Simulation summary

| crystal | space group | functional | ΔE_g (G₀W₀ − HSE06) [eV] |
|---|---|---|---|
| Cd2SnSiP4 | I-4 | derived from G₀W₀@HSE06 | 0.16 |